DFT results

crystal, space group, theory, result
tetragonal Sc2CuLiS4, I-42m, optB88-vdW, C33 59.17 GPa; C44 15.92 GPa; VRH Poisson's ratio 0.413; v_L (polycrystal) 4.948 km/s; aggregate shear-wave velocity V_S 1.906 km/s; elastic Debye temperature θ_D 230.1 K
NbTiMo4, P3m1, optB86b-vdW, cell volume per atom 15.9 Å3/atom
orthorhombic NiCaSe2, Cmcm, PBEsol, electronic DOS in a window of about ±0.2 eV centered on the Fermi energy 0.505 states/eV per atom
monoclinic Ga3Ca2Ge, Cm, HSE06, calculated VBM–CBM gap 0.00 eV